DFT results

formula, system, method, remark, net spin on all the Hf atoms [electrons], net spin on all the O atoms [electrons], net spin on all the Sr atoms [electrons], net spin on all the Ti atoms [electrons]
m-HfO2, "Sr_Hf–Ti_Hf, charge -1, spin 1/2, about C1 symmetry", DD-PBE0 on HSE06 geometries, this charge is never the stable one, -0.02, 1.03, 0.01, -0.02